Calculated properties

Within ωB97M-V//PBE0-D3(BJ), the gas-phase reaction Al(dmap)(CH3)2 → Al(CH3N(CH2)CH2CH(CH3)O)(CH3) + CH4 (dmap: 1-dimethylamino-2-propoxide) (remark: this method missed its lab check on main-group barriers) is found to have a single-step activation enthalpy at 298 K of 245.6 kJ/mol. the gas-phase silylation Al(CH3)2Cl + Si2H6 → Al(SiH3)(CH3)2 + SiH3Cl was studied in ωB97M-V//ωB97X-D3(BJ) (remark: not checked against measurements), where its 298 K activation enthalpy for the singlet channel measured from the separated-reactant asymptote equals 140.0 kJ/mol. the gas-phase reaction cyclo[C(CH2CH3)CH2CH2CH2CH2CH] → cyclo[C(CH2CH3)CHCH2CH2CHCH] + H2 was studied in optB88-vdW//PBE0-D3(BJ) (remark: the same calculation in ωB97M-V missed its lab check on main-group barriers), where its single-step activation enthalpy at 298 K equals 220.2 kJ/mol. the gas-phase reaction InH2(NHtBu) → InH2(NH2) + Me2C=CH2 was studied in CCSD(T)//PBE0-D3(BJ) (remark: not checked against measurements), where its single-step enthalpy barrier at 298 K equals 284.2 kJ/mol. the gas-phase reaction AlEt2Cl + H2O → AlEtCl(OH) + C2H6 was studied in r2SCAN-D4//PBE0-D3(BJ) (remark: not checked against measurements; the reactants first form a complex; the barrier from the reactants' complex may be much higher), where its one-step barrier height in enthalpy at 298 K with respect to the free reactants equals -34.0 kJ/mol. the gas-phase oxidative addition Rh(C2H4)Cp + NH3 → RhH(C2H4)(NH2)Cp was studied in r2SCAN-D4//ωB97X-D3(BJ) (remark: the same calculation in ωB97M-V missed its lab check on activation energies), where its 298 K activation enthalpy for the singlet channel measured from the separated-reactant asymptote equals 1.0 kJ/mol. the reaction of MoO2Br2 with CH3OH to form MoO2(CH3O)Br and HBr in the gas phase was studied in CCSD(T)//ωB97X-D3(BJ) (remark: the same calculation in ωB97M-V missed its lab check on activation energies; its basis overbinds saddles with such heavy atoms, so the barrier is probably too low), where its 298 K activation enthalpy for the singlet channel measured from the separated-reactant asymptote equals 31.3 kJ/mol. the gas-phase reaction ZnH2 + H2O → ZnH(OH) + H2 was studied in r2SCAN-D4//PBE0-D3(BJ) (remark: not checked against measurements; the barrier from the reactants' complex may be much higher), where its one-step barrier height in enthalpy at 298 K with respect to the free reactants equals 50.5 kJ/mol. Within rev-vdW-DF2//PBE0-D3(BJ), the gas-phase reaction tmeda → CH3N(CH3)CHCH2 + HN(CH3)2 (tmeda: tetramethylethylenediamine) (remark: the same calculation in ωB97M-V missed its lab check on main-group barriers) is found to have a single-step activation enthalpy at 298 K of 236.7 kJ/mol. the gas-phase reaction SiI3N(CH3)2 → CH3NCH2 + SiHI3 was studied in CCSD(T)//PBE0-D3(BJ) (remark: the same calculation in ωB97M-V missed its lab check on main-group barriers), where its single-step activation enthalpy at 298 K equals 298.1 kJ/mol. Within r2SCAN-D4//PBE0-D3(BJ), the gas-phase reaction SnBr4 + NH3 → SnBr3(NH2) + HBr (remark: not checked against measurements; the saddle lies below the separated products; the barrier from the reactants' complex may be much higher) is found to have a one-step barrier height in enthalpy at 298 K with respect to the free reactants of 58.9 kJ/mol. Within CCSD(T)//ωB97X-D3(BJ), the gas-phase oxidative addition IrCl(CO)3 + HCl → IrHCl2(CO)3 (remark: the same calculation in ωB97M-V missed its lab check on activation energies; its basis overbinds saddles with such heavy atoms, so the barrier is probably too low) is found to have a 298 K activation enthalpy for the singlet channel measured from the separated-reactant asymptote of 84.8 kJ/mol. Within PW6B95-D3(BJ)//ωB97X-D3(BJ), gas-phase silyl group transfer between SnCl4 and Si2H6 producing Sn(SiH3)Cl3 and SiH3Cl (remark: not checked against measurements) is found to have a 298 K activation enthalpy for the singlet channel measured from the separated-reactant asymptote of 150.2 kJ/mol. Within CCSD(T)//PBE0-D3(BJ), the gas-phase reaction BiH2(iPr) → BiH + C3H8 (remark: not checked against measurements; the products need a change of spin) is found to have a single-step enthalpy barrier at 298 K of 142.2 kJ/mol. the gas-phase reaction Ni(Me-amd)2 → Ni(Me-amd)(CH3) + CH3NCNCH3 (Me-amd: N,N'-dimethylacetamidinate) was studied in PBE0-D3(BJ) (remark: the same calculation in ωB97M-V missed its lab check on main-group barriers; the saddle lies below the separated products; a bond opens before this saddle, over an unknown barrier; the products need a change of spin), where its single-step activation enthalpy at 298 K equals 222.9 kJ/mol and its transition-state entropy relative to reactants at 298 K and 1 bar, one step equals 6 J/(mol K). the gas-phase reaction Ti(NHEt)(NMe2)3 → Ti(NH2)(NMe2)3 + C2H4 was studied in r2SCAN-D4//PBE0-D3(BJ) (remark: not checked against measurements), where its single-step enthalpy barrier at 298 K equals 256.6 kJ/mol.